Calculated properties

Q: What does PET-OMat-S (machine-learned potential) give for SnPb4Ge5 (tin lead germanide) [Imm2, No. 44]?
A: The E_f is 0.21 eV per atom.